Simulation summary

When the initial uptake of (ethylcyclopentadienyl)(pyrrolyl)ruthenium with no inhibitor on clean Ru(0001) surface versus an a-SiO2 surface with 4.1 OH groups per nm² (10 Pa precursor partial pressure) is calculated with transition-state theory on rev-vdW-DF2//r2SCAN+rVV10 (no better than guessing on published processes) (remark: this method missed its lab check on sticking probabilities; first steps on ideal surfaces, not a film's selectivity; one patch of a glass that a learned potential made; the slab has a lower form; this approach missed its lab check on selectivity; uptake on Ru(0001) may be too high; uptake on SiO2 is rough), the log10(R_Ru(0001)/R_SiO2) for uptake at 250 °C is 5.6 and the log10(R_Ru(0001)/R_SiO2) for uptake at 350 °C is 4.8.